{"compound": "BaCuCrAs2", "space_group": "I-4m2", "system": "spins parallel", "method": "hybrid DFT (HSE06)", "average DOS within approximately ±0.4 eV of the Fermi level [states/eV per atom]": 0.276, "spin polarisation near the Fermi level [%]": 97.82, "largest atomic spin magnetic moment [Bohr magnetons]": 3.361}
{"compound": "RhPt5Cu4", "space_group": "P4/mmm, tetragonal", "method": "DFT (LDA)", "remark": "doubtful: it includes the strain energy of another functional's geometry", "ΔHf [eV/atom]": -0.06}
{"compound": "C8H7BrO2", "space_group": "P-1, triclinic", "system": "under 8 GPa", "method": "r2SCAN+D4", "remark": "doubtful", "mh* (harmonic average over directions) [m₀]": 1.821}
{"compound": "BaSrZnLaTe4", "space_group": "P2/m, monoclinic", "method": "PET-OMat-S (machine-learned potential)", "ΔHf [eV/atom]": -1.26}